Computed values

CaInCl3 in No. 160 was studied in DFT-r2SCAN (remark: doubtful), where its hole mass (harmonic mean over directions) equals 2.315 m_e. Mn2GeAl in No. 123 was studied in DFT-PBEsol (remark: without LO-TO splitting), where its highest zone-center phonon frequency equals 313 cm⁻¹. Within BEEF-vdW, RaNiCl6 in No. 166 (lattice fixed to that of RaPdCl6) is found to have a shear modulus (Hill average) of 4.71 GPa, a Young's modulus (Hill average) of 12.57 GPa, an elastic constant C11 of 13.10 GPa, an elastic constant C12 of 7.23 GPa and an elastic constant C13 of 10.59 GPa. Within DFT-PBEsol, Ga4NP3 in No. 156 (ε = +2% along [1-100], all other strain components zero) is found to have a reflectance at 589 nm of 31.46 %, a refractive index at 589 nm of 3.535, an extinction coefficient at 589 nm of 0.255, a refractive index at 193 nm of 1.464 and an extinction coefficient at 193 nm of 2.746. Within DFT-PBEsol, HfTi2Ni4Sb4 in Ama2 is found to have a formation energy of -0.60 eV per atom. Within DFT-r2SCAN, SnGe in P63mc is found to have a volume of 28.7 Å³ per atom. Within DFT-PBEsol, TiAlO3 in Pnma is found to have a reflectance at 589 nm of 12.06 %, a refractive index at 589 nm of 2.039, an extinction coefficient at 589 nm of 0.197, a refractive index at 193 nm of 2.423 and an extinction coefficient at 193 nm of 1.322. Li8Ba2Bi3Sb in No. 6 was studied in PET-MAD-S 1.6 (machine-learned potential), where its formation energy equals -0.85 eV per atom. Be3Zn2CdSe3Te3 in No. 8 was studied in PET-MAD-S 1.6 (machine-learned potential), where its formation energy equals -0.57 eV per atom. Within PET-OMat-S (machine-learned potential), Fe7GaN2 in P4/mmm is found to have a volume of 10.8 Å³ per atom. PtCo4Ni3 in P3m1 was studied in DFT (LDA), where its density of states within about 0.2 eV of the Fermi level equals 1.298 states/eV per atom, its spin polarisation near the Fermi level equals -69.49 % and its largest spin moment on one atom equals 1.643 μB. Within r²SCANh, ordered SrPb2O2Br0.5Cl1.5 in No. 1 (-1% isotropic strain within the (001) plane) is found to have a calculated smallest direct gap of 3.418 eV.